DFT results

## KO5TeV [P2_1/c]
r2SCAN+SOC results
hole-band spin splitting: 0.00 meV
valence-band spin-splitting constant: 0.00 eV Å
spin-splitting energy ΔE (CB): 0.00 meV
spin-splitting coefficient α for conduction electrons: 0.00 eV Å